Crystal  Symmetry  Case  Theory  Remark  Result
B2 RuAl  Pm-3m  -3.6% uniaxial strain along [001]  DFT-r2SCAN  -  DOS within ~0.2 eV of E_F 0.724 states/eV per atom; mean carrier speed at the Fermi energy 5.991 10⁵ m/s; ħω_p (directional average) 8.124 eV; in-plane Drude plasma frequency 8.046 eV; c-axis unscreened plasma energy 8.280 eV; ⟨ρλ⟩ (orientational average) 5.574 10⁻¹⁶ Ω m²
hexagonal Cu₆ZnSi  P-6m2  -  DFT-HSE06  -  DOS within ~0.2 eV of E_F 0.249 states/eV per atom
BaNiGa2  R-3m  -  DFT-HSE06  -  DOS within ~0.2 eV of E_F 0.620 states/eV per atom; mean carrier speed at the Fermi energy 5.164 10⁵ m/s
tetragonal Ba₂As  I4/mmm  -  DFT-PBEsol  -  DOS within ~0.2 eV of E_F 0.619 states/eV per atom
B2 nickel monoaluminide  -  -  revTPSS  -  DOS within ~0.2 eV of E_F 0.413 states/eV per atom; mean carrier speed at the Fermi energy 6.995 10⁵ m/s
rhombohedral SnInAg₂Sb₂  R3m  -  DFT (LDA)  -  DOS within ~0.2 eV of E_F 0.428 states/eV per atom
MoCu3Zn2  P4/mmm  -  DFT (LDA)  -  DOS within ~0.2 eV of E_F 0.450 states/eV per atom
cubic RhV  Pm-3m  -  DFT-r2SCAN  -  DOS within ~0.2 eV of E_F 1.138 states/eV per atom; mean carrier speed at the Fermi energy 3.317 10⁵ m/s; degree of spin polarisation around E_F 76.74 %; largest local spin magnetic moment μ_spin 1.588 Bohr magnetons
BaLaAg2Sb2  P-3m1  -  DFT-r2SCAN  -  DOS within ~0.2 eV of E_F 0.517 states/eV per atom; ħω_p (directional average) 2.343 eV; in-plane Drude plasma frequency 2.820 eV; c-axis unscreened plasma energy 0.754 eV; ⟨ρλ⟩ (orientational average) 33.88 10⁻¹⁶ Ω m²; product of resistivity and electron mean free path in the ab plane 23.68 10⁻¹⁶ Ω m²
tetragonal NbZr₂  I4/mmm  -  DFT-HSE06  -  DOS within ~0.2 eV of E_F 1.366 states/eV per atom; mean carrier speed at the Fermi energy 3.702 10⁵ m/s
hexagonal GaPtLi  P6₃/mmc  lattice fixed to that of ZrPtGa  DFT-HSE06  -  DOS within ~0.2 eV of E_F 0.301 states/eV per atom
Hf3TiC4  I4/mmm  -  WC  -  DOS within ~0.2 eV of E_F 0.144 states/eV per atom
TiAuAl  Immm  -  DFT-PBEsol  -  DOS within ~0.2 eV of E_F 0.854 states/eV per atom; shear modulus (VRH average) 60.37 GPa; Young's modulus (Voigt–Reuss–Hill average) 158.9 GPa; ħω_p (directional average) 3.917 eV; ⟨ρλ⟩ (orientational average) 11.62 10⁻¹⁶ Ω m²; Poisson's ratio from the Hill-averaged bulk and shear moduli 0.316
orthorhombic Fe₂RuIrSr₂Si₄  C222  -  HSEsol  -  DOS within ~0.2 eV of E_F 0.262 states/eV per atom; degree of spin polarisation around E_F 6.09 %
tetragonal Al₃MgBa  I-4m2  ε_[100] = +1%, uniaxial  DFT-HSE06  -  DOS within ~0.2 eV of E_F 0.291 states/eV per atom; E_strained − E_unstrained 0.614 meV per atom; uniaxial normal stress (compression negative) 0.751 GPa
cubic AgPt₇  Fm-3m  lattice fixed to that of Pt₇Ni  PBEsol+SOC  doubtful  DOS within ~0.2 eV of E_F 1.189 states/eV per atom